{"formula": "wurtzite AlN with Be on 12.5% of the cation sites and Ti on 12.5% of the cation sites", "case": "stress-free, one quasi-random Al36Be6Ti6N48 cell, single domain", "xc": "r2SCAN+rVV10", "e33^clamped-ion [C m⁻²]": -0.54, "e33^int [C m⁻²]": 2.70, "unrelaxed-ion elastic constant C33 [GPa]": 441}
{"formula": "aqueous reaction Zn(OH)(H2O)2-OZn(OH)(H2O)2 + NH3 (Zn-O scission, cluster model of In, Ga, Zn or Sn oxide, e.g. IGZO, ITO)", "case": "3 additional explicit water molecules, 1 M etchant, pathway in which the metal first binds the incoming group", "xc": "LC-ωPBE-D3(BJ)/SMD//B3LYP-D4", "remark": "this method missed its lab check; includes the metal's uptake of water; the metal may hold too few waters; forms with a further bridge, which can be much lower, were left out", "G(reactant complex) − G(separated reactants) at 25 °C [kJ mol⁻¹]": -1.0, "Gibbs free energy of the first transition state (Zn-N bond formation) relative to the separated reactants at 25 °C [kJ mol⁻¹]": 22.8, "Gibbs free energy of the intermediate (bond intact, new non-water ligand on the metal) relative to the separated reactants at 25 °C [kJ mol⁻¹]": -32.7, "free energy of the second transition state (Zn–O bond breaking) relative to the isolated reactants at 25 °C [kJ mol⁻¹]": 5.2, "Gibbs free energy of the product complex relative to the separated reactants at 25 °C [kJ mol⁻¹]": -21.6}
{"formula": "w-Al0.75Sc0.25N(0001) capacitor (W(110) electrodes, shorted, V = 0)", "case": "single-domain ordered alloy film of 8 cation planes, less abundant cation in zigzag chains, atomically sharp contacts to bcc tungsten strained to the film", "xc": "PBEsol on r2SCAN+rVV10 geometries", "remark": "the same calculation in HSE06 missed its lab check; the electrode is strained by up to 6.7%", "φBn at the interface where P points from the electrode into the film [eV]": 1.13, "electron Schottky barrier height with polarization pointing toward the interface [eV]": 1.97, "Schottky barrier for holes ΦBp (P away from the contact) [eV]": 2.54, "p-type Schottky barrier with polarisation pointing towards the interface [eV]": 1.71}
{"formula": "dissociation of adsorbed SiCl2F2 into adsorbed SiCl2F and an adsorbed F atom on Si-terminated MnP-type RhSi(011) (axes b < a < c)", "xc": "optB88-vdW//rev-vdW-DF2", "remark": "not checked against measurements", "reaction energy E_rxn, non-interacting separate adsorbates [eV]": -1.06}
{"formula": "acac adlayer on Al/Co-terminated CoAl(110)", "case": "1.6 nm² cell, acac: acetylacetonate", "xc": "RPBE//rev-vdW-DF2", "remark": "not checked against measurements", "adsorbate formation energy, averaged over all adsorbates at 1.3/nm², with respect to CH4(g), H2O(g) and H2(g) [eV]": 6.11, "adsorbate formation energy, averaged over all adsorbates at 4.4/nm², with respect to CH4(g), H2O(g) and H2(g) [eV]": 7.43}
{"formula": "CSi", "sg": "P6_3mc, hexagonal", "case": "Al_C at a triple Shockley stacking fault (3SSF) of type (5,3) on (0001), 4H polytype, Zhdanov notation read towards the Si face, charge state -1", "xc": "r2SCAN (VASP)", "remark": "not checked against measurements; uncertain by about 0.01 eV from the potential step across the fault", "energy change on moving the guest from a bulk cubic site on its lower-energy side of the polar fault to the site nearest the fault plane (negative if bound) [eV]": 0.010}
{"formula": "Cu2O(100) slab with 5.6 bridge-bonded OH per nm² (native Cu oxide model)", "case": "reaction [C6H6N]* + MoCl5 → Cl* + [C6H6N]MoCl4 at a full inhibitor layer of aniline (bound by aniline + OH* → C6H6N* + H2O; 4.2 per nm²), less one molecule per cell,, surface cell area 1.43 nm²", "xc": "r2SCAN+rVV10", "remark": "not checked against measurements; a structure isn't fully relaxed; from a constrained structure, not a true saddle", "apparent activation energy relative to the separated reactants [eV]": -0.32}
{"formula": "N at the (20-21)[1-210] symmetric tilt grain boundary in hcp Ru", "case": "interstitial segregant, 4.18 atoms/nm² of boundary", "xc": "PBEsol + Landauer transport", "remark": "the same calculation in r2SCAN missed its lab check on pure metals' clean boundaries; may not be converged", "excess specific resistance relative to the clean boundary [fΩ m²]": 0.061, "ASR (area-specific resistance) [fΩ m²]": 0.533, "mean electron reflectivity [%]": 44.3, "G/A (Landauer) [×10¹⁵ S/m²]": 0.8312}
{"formula": "amorphous SiO2 functionalized with Si-CH3 at 4.1 groups per nm²", "case": "etch step (*O)2Si(CH3)2 + HCl(g) → (*O)SiCl(CH3)2 + *OH (HCl breaking the Si-O back bond), fourfold-coordinated Si, initially 1.64/1.65 Å from its O neighbors and 1.84/1.85 Å from its C neighbors, 1.65 Å bond dissociates, 1.45 nm² simulation cell", "xc": "rev-vdW-DF2//r2SCAN+rVV10", "remark": "not checked against measurements; may include the release of crowding strain; one patch of a glass that a learned potential made; one site of one small amorphous model", "reaction energy from separated reactants to product [eV]": 0.35}
{"formula": "gas-phase reaction cyclo[CH(SiH3)CHCHCHCH] → cyclo[C(SiH2)CHCHCHCH] + H2", "xc": "rev-vdW-DF2//PBE0-D3(BJ)", "remark": "the same calculation in ωB97M-V missed its lab check on main-group barriers", "enthalpy of activation at 298 K for a single step [kJ mol⁻¹]": 272.7}
{"formula": "an isolated pair of neutral V and Zr atoms", "case": "lowest electronic state found, relative to the separate atoms", "xc": "scalar-relativistic Hartree-Fock", "remark": "not checked against measurements", "interatomic potential energy U(r) at r = 2 Å [eV]": 2.682}
{"formula": "a-Al2O3 slab with 7.2 surface OH per nm²", "case": "reaction SiPh(OMe)3 → SiPh(OMe)2* + OMe* (SiPh(OMe)3 = trimethoxy(phenyl)silane), A = 2.22 nm², P = 10 Pa", "xc": "transition-state theory on r2SCAN+rVV10", "remark": "this method missed its lab check on sticking probabilities; a product has no bond to the surface, and might desorb; one patch of a glass that a learned potential made; the product can fall back, so it assumes a further step that takes 1 s; the slab has a lower form; with estimated vibrations", "log10 of the site-normalized net reaction rate in s⁻¹ at 150 °C, with competing channels neglected": -5.4, "log10 of the site-normalized net reaction rate in s⁻¹ at 250 °C, with competing channels neglected": -6.3, "log10 of the site-normalized net reaction rate in s⁻¹ at 350 °C, with competing channels neglected": -8.0, "log10 of the site-normalized net reaction rate in s⁻¹ at 450 °C, with competing channels neglected": -9.2}
{"formula": "gas-phase dissociation CF2=CFCH=CH2⁻ → CF2CFCHCH + H⁻", "case": "parent molecule: 1,1,2-trifluoro-1,3-butadiene", "xc": "ωB97M-V//ωB97X-D3(BJ)", "remark": "not checked against measurements", "dissociation energy at 0 K [eV]": 4.09}
{"formula": "bare TiO2 anatase (101)", "case": "reaction Ti(OCH3)* + CH3OH(g) → Ti(OCH3)2* + H* (on O) at a top Ti atom (originally bonded to 5 O), 1.55 nm² supercell", "xc": "ωB97M-V//r2SCAN+rVV10", "remark": "not checked against measurements", "energy change on ligand uptake [eV]": -1.27}
{"formula": "clean Mo(110) vs. amorphous SiO2 with 4.1 OH/nm²", "case": "initial uptake of tricarbonyl(trimethylenemethane)ruthenium after the inhibitor ethanol (100 Pa; a layer with a one-molecule gap in each cell wherever it stays), precursor partial pressure 10 Pa", "xc": "transition-state theory on optB88-vdW//r2SCAN+rVV10 (no better than guessing on published processes)", "remark": "r2SCAN+rVV10 missed its lab check on sticking probabilities; first steps on ideal surfaces, not a film's selectivity; one patch of a glass that a learned potential made; the reference surface relaxed to a lower form; the slab has a lower form; this approach missed its lab check on selectivity; uptake on Mo(110) is rough", "log10 of the uptake rate ratio of Mo(110) to SiO2 at 150 °C": -7.7}
{"formula": "trisilylamine adsorbed on W(110), with half a layer of O in threefold hollows (2×1)", "case": "non-dissociative adsorption, θ = 0.88 nm⁻²", "xc": "rev-vdW-DF2", "remark": "at best metastable, as a reacted form is lower in r2SCAN+rVV10", "minimum H-W distance between adsorbate H and surface W [angstrom]": 1.97}
{"formula": "wurtzite MgO with 2 Be for Mg in 16 formula units", "case": "most stable of the configurations tested, unstressed", "xc": "r2SCAN+rVV10", "remark": "not checked against measurements; the wurtzite cell's phonons weren't tested", "energy relative to the rock-salt phase [meV per formula unit]": 78.8}
{"formula": "Nb2P5", "sg": "Pnma, orthorhombic", "xc": "optB88-vdW//rev-vdW-DF2", "remark": "not checked against measurements", "ΔGf at T = 200 °C (harmonic, reference states: solid Nb, black P) [eV per atom]": -0.562, "ΔGf at T = 300 °C (harmonic, reference states: solid Nb, black P) [eV per atom]": -0.557, "ΔGf at T = 400 °C (harmonic, reference states: solid Nb, black P) [eV per atom]": -0.551}
{"formula": "gas-phase reaction Ni(Me-amd)2 + H2O → Ni(OH)(Me-amd) + HMe-amd", "case": "Me-amd: N,N'-dimethylacetamidinato", "xc": "transition-state theory on ωB97M(2)//PBE0-D3(BJ)", "remark": "not checked against measurements; the saddle lies below the separated products; far from the other functionals; the products need a change of spin; the barrier from the reactants' complex may be much higher", "decadic logarithm of the rate per molecule (s⁻¹) at T = 200 °C with 100 Pa of the co-reactant": -4.0, "decadic logarithm of the rate per molecule (s⁻¹) at T = 300 °C with 100 Pa of the co-reactant": -2.7, "decadic logarithm of the rate per molecule (s⁻¹) at T = 400 °C with 100 Pa of the co-reactant": -1.8}
{"formula": "amorphous In-Ga-Zn oxide (In:Ga:Zn = 4:1:1)", "case": "In atom (bonded to 6 O; 3.80 Å from the defect) at an O vacancy (charge 0; the missing O was bonded to 2 In and 2 Ga; nearest metals Ga at 1.5 Å, Ga at 1.7 Å, In at 2.3 Å, In at 2.4 Å and Ga at 3.4 Å)", "xc": "r2SCAN", "remark": "not checked against measurements; a learned potential made the glass; the structure isn't a minimum in HSE06; with the core hole its sign may differ", "In 1s BE shift (initial state only) vs. mean In BE of the defect-free film [eV]": -0.05, "initial-state In 1s core-level binding energy shift relative to the same atom in the defect-free structure [eV]": 0.04}
{"formula": "Ca-Ti co-doped h-BN-like AlN (16.7% Ca, 16.7% Ti of cation sites), constrained to be planar", "case": "no applied stress, one SQS realization with cell contents Al32Ca8Ti8N48", "xc": "PBEsol", "remark": "the same calculation in HSE06 missed its lab check", "computed energy gap (counting any defect levels) [eV]": 0.45}
{"formula": "PdSi", "sg": "Pnma, orthorhombic", "case": "stoichiometric compound", "xc": "RPBE + transition-state theory with r2SCAN vibrations", "remark": "the same calculation in r2SCAN missed its lab check on diffusion in compounds; a lower path may exist", "-d ln D/d(1/kBT) at 300 °C, D being the net-transport (not tracer) diffusivity of Si along b [eV]": 1.59, "lg D of Si parallel to b at 100 °C, mass-transport diffusivity rather than tracer diffusivity, D in cm² s⁻¹": -23.2, "lg D of Si parallel to b at 300 °C, mass-transport diffusivity rather than tracer diffusivity, D in cm² s⁻¹": -15.8, "lg D of Si parallel to b at 400 °C, mass-transport diffusivity rather than tracer diffusivity, D in cm² s⁻¹": -13.7}
{"formula": "clean RuAl(110)", "case": "surface Ru atom (bonded to 6 Al and 4 Ru, and to W and Cl of the adsorbate; 0.2 Å above the adsorbate-free surface's top heavy atom; one of 2 alike) beside reacted WCl6 (split into Cl4W (on Al and Ru) and 2 × Cl (on Al and Ru)), surface coverage 1.00 nm⁻²", "xc": "PBEsol ΔSCF on r2SCAN+rVV10 geometries", "remark": "its lab check passed, but had no case like this; other products may be lower", "ΔBE(Ru 3d5/2) vs. the substrate peak [eV]": 0.77}
{"formula": "GaF3(01-12) at its fivefold site", "case": "reaction Ga* + NH3(g) → Ga(NH3)* at a top Ga atom (originally bonded to 5 F), 2.01 nm² supercell", "xc": "ωB97M-V//r2SCAN+rVV10", "remark": "not checked against measurements", "energy change on ligand uptake [eV]": -2.46}
{"formula": "amorphous Si3N4 with 4.3 NH2 and 4.3 NH per nm²", "case": "reaction N-H* + Ru(tmm)(CO)3 → N-Ru(CO)3(tmm·H)* (Ru(tmm)(CO)3 = tricarbonyl(trimethylenemethane)ruthenium) at a full inhibitor layer of acetylacetone (enol) (bound by Hacac + NH2* → C5H7O2* + NH3; 3.4 per nm²), less one molecule per cell,, 1.16 nm² cell, gas at 10 Pa", "xc": "transition-state theory on r2SCAN+rVV10", "remark": "not checked against measurements; its edge-sharing tetrahedra may be unusually reactive; one patch of a glass that a learned potential made; other bonds change too; the product can fall back, so it assumes a further step that takes 1 s; the slab has a lower form; with estimated vibrations", "log10 of the site-normalized net reaction rate in s⁻¹ at 150 °C, with competing channels neglected": -26.1, "log10 of the site-normalized net reaction rate in s⁻¹ at 250 °C, with competing channels neglected": -21.6, "log10 of the site-normalized net reaction rate in s⁻¹ at 350 °C, with competing channels neglected": -20.2}
{"formula": "the reaction NCHO* → NCO* + H* on Cu(111)", "xc": "optB88-vdW//rev-vdW-DF2", "remark": "not checked against measurements", "reaction energy E_rxn, non-interacting separate adsorbates [eV]": -0.42}
{"formula": "single Rh adatom at an Ru-substituted A-type step of Rh(111), with every second edge atom replaced by Ru", "xc": "transition-state theory on PBEsol", "remark": "the same calculation in r2SCAN+rVV10 missed its lab check on barriers; the added element's arrangement is assumed", "hop frequency per pathway along the bottom of the step at 25 °C [s⁻¹]": 0.00088, "hop frequency per pathway along the bottom of the step at 100 °C [s⁻¹]": 1.3, "hop frequency per pathway along the bottom of the step at 250 °C [s⁻¹]": 5100, "hop frequency per pathway along the bottom of the step at 400 °C [s⁻¹]": 510000}
{"formula": "GaN", "case": "point defect Na_Ga, spin magnetic moments of 1 and 0 μB in charge states -1 and -2, respectively", "xc": "HISS", "remark": "such values missed their lab check", "energy released on relaxing charge state -1 from the equilibrium geometry of charge state -2 to its own [eV]": 0.68, "Huang–Rhys factor S for relaxation in charge state -1 from the geometry of charge state -2": 16, "effective phonon frequency ħΩ for charge state -1 in the -1/-2 configuration coordinate diagram [meV]": 38, "energy released on relaxing charge state -2 from the equilibrium geometry of charge state -1 to its own [eV]": 0.75, "Huang–Rhys factor S for relaxation in charge state -2 from the geometry of charge state -1": 16, "effective phonon frequency ħΩ for charge state -2 in the -1/-2 configuration coordinate diagram [meV]": 41}
{"formula": "cubic O3Y2", "case": "N_O–Va_Y center, ground-state configuration in each charge state", "xc": "r2SCAN", "remark": "its two charges lie on unlike sites or axes; not checked against measurements", "(+1/0) donor level above the valence band [eV]": 1.59, "pressure coefficient of ε(+1/0) − EV [meV/GPa]": 27, "pressure coefficient of EC − ε(+1/0) [meV/GPa]": 0}
{"formula": "P42/nmc tetragonal modification of Hf0.5Zr0.5O2", "case": "in-plane cell vectors of the polar phase's (101) plane scaled by -2% biaxial strain, own orientation of lowest energy, one special quasi-random Hf16Zr16O64 cell", "xc": "HSE06 on r2SCAN+rVV10 geometries", "remark": "not checked against measurements", "computed energy gap [eV]": 5.96}
{"formula": "gas-phase ion-pair formation e⁻ + Ta(NtBu)(NMe2) → Ta(NMe2)⁻ + NtBu⁺ (rearranged) + e⁻", "xc": "r2SCAN-D4//ωB97X-D3(BJ)", "remark": "not checked against measurements", "reaction threshold energy from thermochemistry at 0 K [eV]": 11.46}
{"formula": "gas-phase GeHFCl2 fragmenting into GeHFCl and atomic chlorine", "xc": "PBE0-D3(BJ)//ωB97X-D3(BJ)", "remark": "not checked against measurements", "0 K bond dissociation energy [eV]": 3.99}